{"compound": "a single Cu adatom on two layers of pseudomorphic Ru on Cu(111)", "method": "RPBE", "remark": "not checked against measurements; the adatom is partly embedded, or the surface buckles under it; probably depends on the cell's size; the added element's arrangement is assumed", "E_d (hopping, easiest direction) [eV]": 0.859}
{"compound": "amorphous InGaZnO4 of low density (4.75 g/cm³)", "system": "O atom (bonded to 1 In, 1 Ga and 1 Zn; 3.48 Å from the defect) at an O vacancy holding one H (charge +1; as H on metal; the missing O was bonded to 1 Ga and 2 Zn; nearest metals Ga at 1.8 Å, Zn at 2.1 Å, Zn at 2.8 Å, In at 3.1 Å and Ga at 3.7 Å)", "method": "LAK on r2SCAN geometries", "remark": "such values missed their lab check; a learned potential made the glass", "¹⁷O quadrupole coupling constant (C_Q) [MHz]": 4.04}
{"compound": "CoSi (cobalt monosilicide)", "space_group": "P2_13", "system": "freestanding (100) thin film (t = 1.1 nm), 20-atomic-layer slab, Co/Si termination on both sides, each cleaved 0.87 Å above the next Co/Si layer, in-plane current along the more conductive <100> direction at 300 K", "method": "RPBE on rescaled r2SCAN geometries", "remark": "not checked against measurements; functionals differ widely on its moments", "G_ball/W (ΔE_F = -0.2 eV) [G₀/nm]": 4.06, "G_ball/W (ΔE_F = -0.1 eV) [G₀/nm]": 4.33, "G_ball/W (ΔE_F = +0.1 eV) [G₀/nm]": 4.27, "G_ball/W (ΔE_F = +0.2 eV) [G₀/nm]": 3.94}
{"compound": "an isolated pair of neutral O and Xe atoms", "system": "lowest electronic state found, the interaction energy over the bare nuclei's repulsion", "method": "scalar-relativistic r2SCAN", "remark": "not checked against measurements", "screening function φ(1.1 Å)": 0.00766, "screening function φ(1.2 Å)": 0.00486, "screening function φ(1.3 Å)": 0.00299, "screening function φ(1.4 Å)": 0.00177, "screening function φ(1.5 Å)": 0.000991, "screening function φ(1.6 Å)": 0.000522}
{"compound": "0.25 ML O(hcp)/Ru(0001)-(2×2)", "system": "Cl atom (bonded to Hf, and to Ru of the surface; one of 2 alike) of intact adsorbed HfCl4, at a coverage of 0.99/nm²", "method": "r2SCAN on r2SCAN+rVV10 geometries", "initial-state Bader charge of Cl (no core hole) [e]": -0.59, "Bader charge of Cl with the core hole (hole charge included) [e]": -0.01, "increase in the adsorbate's Bader electron population with the core hole (an overestimate of the charge transfer)": 0.53}
{"compound": "the reaction AlH2(CH2CHCH2)* → AlH2* + CH2CHCH2* on Al/Ir-terminated IrAl(110)", "method": "r2SCAN+rVV10//rev-vdW-DF2", "remark": "this method puts whole depositions too far uphill; a bond is so stretched that an adsorbate may be little more than its pieces", "reaction energy for separately adsorbed reactants and products [eV]": -0.37}
{"compound": "a-In-Zn-O (cation ratio In:Zn = 1:3)", "system": "In atom (bonded to 6 O at 2.08 to 2.41 Å), no defects, quench #4", "method": "r2SCAN meta-GGA", "remark": "such values missed their lab check, which had only other elements; a learned potential made the glass", "nuclear quadrupole interaction constant C_Q(¹¹⁵In) [MHz]": 112, "electric field gradient asymmetry parameter": 0.35}
{"compound": "clean W(110)", "system": "O atom (in C6H15O3Si; bonded to C and Si, and to W of the surface; one of 2 alike) of reacted Si(OEt)4 (split into C6H15O3Si (on W) and C2H5O (on W)), at a coverage of 0.88/nm²", "method": "PBEsol ΔSCF on r2SCAN+rVV10 geometries", "remark": "not checked against measurements; other products may be lower", "core-level O 1s binding-energy shift (relative to O bonded to C and Si in gaseous Si(OEt)4, after adding the adsorbate-free surface's work function) [eV]": -0.40}